formula & space group & method & result \\
\hline
Zr2AuAl3 & R-3m & r²SCAN & magnetic moment per atom 0.13 μB/atom \\
Ac2MnIrO8 & P-1 & r²SCAN+U & valence-band separation Ev1 − Ev2 within the VBM spin channel 0.14 eV \\
orthorhombic DyPdGa & Pnma & r²SCAN & ΔEf -0.96 eV per atom \\
tetragonal AuAsTe2 & P4/mmm & r²SCAN+rVV10 & avg. Im ε_inter for λ from 800 to 2500 nm 47 \\
monoclinic Mn3O4(OH)2 & C2/m & HSE & calculated VBM–CBM gap 2.62 eV \\
tetragonal LaCoGe3 & I4mm & r²SCAN & shortest Co–Ge distance 2.29 Å; shortest La–Ge distance 3.14 Å \\
YNiP2 & P4/nmm & r²SCAN & average Bader volume of Y 14.3 Å³; average Bader volume of Ni 11.2 Å³; average Bader volume of P 20.1 Å³ \\
monoclinic Ag2ZnSnTe3S & Cm & r²SCAN+rVV10 & 450 nm reflectance 30 %; 550 nm reflectance 28 %; 633 nm reflectance 28 %; 650 nm reflectance 28 % \\
orthorhombic ScMg2Rh2 & Cmmm & r²SCAN & average volume per atom 17.9 A^3/atom \\
orthorhombic LaPd2Bi & Pmmn & r²SCAN & DOS at the Fermi level 0.21 per eV per atom \\
Cu2AuAl & I4/mmm & r²SCAN & number of 3d electrons per copper atom in filled states 9.8; barycentre of the filled part of the Cu 3d band referenced to the Fermi energy -3.08 eV; number of 5d electrons per gold atom in filled states 9.6; barycentre of the filled part of the Au 5d band referenced to the Fermi energy -5.77 eV; number of 3p electrons per aluminum atom in filled states 2.6; barycentre of the filled part of the Al 3p band referenced to the Fermi energy -4.36 eV \\
hexagonal U3MnSb5 & P63/mcm & r²SCAN & DOS at the Fermi level 0.53 per eV per atom \\
monoclinic CuAl2Br8 & C2/m & r²SCAN+U+rVV10 & average Cu Bader charge 0.83 e; average Al Bader charge 2.36 e; average Br Bader charge -0.69 e \\
La3Sb & Pm-3m & r²SCAN+rVV10 & EFG tensor eigenvalue Vzz for La 10.6 ×10²¹ V/m²; quadrupole asymmetry parameter for lanthanum 0.00; absolute value of the nuclear quadrupole coupling constant of lanthanum 53.0 MHz; highest ν_NQR(La) 11.4 MHz; EFG tensor eigenvalue Vzz for Sb 0.00 ×10²¹ V/m² \\
rhombohedral CsRa2Co2F9 & R3m & r²SCAN+U & ΔEf -3.22 eV per atom \\
tetragonal Hf2NiPd3 & P4mm & r²SCAN & ε2^inter(3 eV) 13; ε2^inter(5 eV) 12 \\